{"compound": "Sn on the Ni site at the (011) twin boundary in MnP-type NiSi", "system": "area per solute atom of 0.66 nm²", "method": "PBEsol", "remark": "not checked against measurements", "segregation energy from a substitutional site in bulk NiSi (negative if bound) (most stable site) [eV]": -0.91}